Task: estimate the hybrid DFT (HSE06) result for the (001) facet of SrAg2GeS4 (space group I222, orthorhombic) (thickness t = 11.4 Å).
Answer: surface energy 0.30 J/m2

Task: estimate the HSE12 result for the (100) surface of CaAuIn (space group Pnma) (14.6 Å film) (remark: doubtful: it includes the strain energy of another functional's geometry).
Answer: surface energy 0.91 J/m2

Q: What does DFT-PBEsol give for the (001) facet of ZrNi4P2 (space group P42/mnm, tetragonal) (thickness t = 5.3 Å)?
A: The surface energy is 2.30 J/m2.

Task: estimate the DFT (LDA) result for the (10-10) facet of ScTiIr (space group P-62m, hexagonal) (thickness t = 9.4 Å) (remark: doubtful: it includes the strain energy of another functional's geometry).
Answer: surface energy 2.51 J/m2

Task: estimate the hybrid DFT (HSE06) result for the (10-11) facet of TaCo6Si6 (space group P6/mmm, hexagonal) (thickness t = 10.9 Å) (remark: doubtful: it includes the strain energy of another functional's geometry).
Answer: surface energy 2.51 J/m2

Q: What does DFT-PBEsol give for the (100) facet of LaSnSe (space group I4/mmm, tetragonal) (thickness t = 4.2 Å)?
A: The surface energy is 0.76 J/m2.

Task: estimate the TM result for the (100) facet of marcasite-type ruthenium dinitride (thickness t = 4.1 Å) (remark: doubtful: it includes the strain energy of another functional's geometry).
Answer: surface energy 2.63 J/m2

Task: estimate the DFT (r2SCAN) result for the (010) surface of Co6GaAl5 (space group Cmmm) (12.0 Å film).
Answer: surface energy 2.39 J/m2

Q: What does r2SCAN+SOC give for the (110) facet of ordered Hf0.8Ti0.2Zn (space group P4/mmm, tetragonal) (thickness t = 9.1 Å) (remark: doubtful: it includes the strain energy of another functional's geometry)?
A: The surface energy is 1.97 J/m2.

Task: estimate the hybrid DFT (HSE06) result for the (001) facet of tetratantalum hafnium pentacarbide (HfTa4C5) (space group I4/m, tetragonal) (thickness t = 4.5 Å) (remark: doubtful: it includes the strain energy of another functional's geometry).
Answer: surface energy 1.94 J/m2

Q: What does DFT-PBEsol give for the (111) surface of K2VBr6 (space group Fm-3m) (5.9 Å film)?
A: The surface energy is 0.07 J/m2.

Q: What does DFT (r2SCAN) give for the (100) surface of LiCdPSe4 (space group I-4) (9.3 Å film)?
A: The surface energy is 0.25 J/m2.

Task: estimate the DFT (r2SCAN) result for the (010) facet of yttrium zirconate (Y2Zr2O7) (space group C2/m, monoclinic) (thickness t = 14.1 Å).
Answer: surface energy 1.33 J/m2

Task: estimate the hybrid DFT (HSE06) result for the (100) surface of Ni4Cu3 (space group I4/mmm) (3.7 Å film) (remark: doubtful: it includes the strain energy of another functional's geometry).
Answer: surface energy 1.42 J/m2

Task: estimate the PET-OMat-S (machine-learned potential) result for the (110) facet of Ti2CoCu (space group Fm-3m, cubic) (thickness t = 4.2 Å).
Answer: surface energy 1.44 J/m2

Task: estimate the r2SCAN+D3(BJ) result for the (010) surface of Sr2SnO2S2 (space group C2/m) (3.8 Å film).
Answer: surface energy 0.73 J/m2

Q: What does PET-OMAD-S (machine-learned potential) give for the (001) facet of strontium molybdate (SrMoO4) (space group P21/c, monoclinic) (thickness t = 3.5 Å)?
A: The surface energy is 0.34 J/m2.

Task: estimate the DFT-PBEsol result for the (101) surface of alpha-cristobalite GeO2 (space group P41212) (8.2 Å film).
Answer: surface energy 0.50 J/m2

Task: estimate the DFT-PBEsol result for the (100) facet of Sc2V3O8 (space group C2/m, monoclinic) (thickness t = 5.0 Å).
Answer: surface energy 1.63 J/m2

Task: estimate the vdW-DF-cx result for the (101) facet of ordered Ta0.8Nb0.2Ir (space group P4/mmm, tetragonal) (thickness t = 11.3 Å) (remark: doubtful: it includes the strain energy of another functional's geometry).
Answer: surface energy 3.35 J/m2

Q: What does vdW-DF give for the (001) facet of BaAsF (space group Cmcm, orthorhombic) (thickness t = 10.8 Å) (remark: doubtful: it includes the strain energy of another functional's geometry)?
A: The surface energy is 0.51 J/m2.

Q: What does hybrid DFT (HSE06) give for the (10-11) surface of MgHfO3 (space group R-3) (13.1 Å film)?
A: The surface energy is 1.53 J/m2.

Q: What does r2SCAN+D3(BJ)-ATM give for the (11-20) facet of Zr2Sn (space group P63/mmc, hexagonal) (thickness t = 10.0 Å)?
A: The surface energy is 1.59 J/m2.

Task: estimate the DFT (r2SCAN) result for the (010) facet of LuO2 (space group C2/m, monoclinic) (thickness t = 7.1 Å).
Answer: surface energy 1.60 J/m2